DFT results

CaSi2, (11-20) film, about 12 Å thick, with Sr for the outermost Ca by PBEsol -> calculated energy band gap 0.00 eV
GaInO₄Zn [R3m] by LAK -> calculated energy band gap 1.96 eV [experiment: GaInO4Zn (R-3m): band gap = 3.5 eV (single crystal)]